{"formula": "clean InAs(111)B(2×2) slab", "case": "reaction PH3(g) → PH2* + H* (dissociative adsorption) at two atoms of one trimer (bare As and bare As), 1.92 nm² cell", "xc": "rev-vdW-DF2//r2SCAN+rVV10", "remark": "not checked against measurements; other bonds change too", "reaction energy relative to the separated reactants [eV]": 1.26}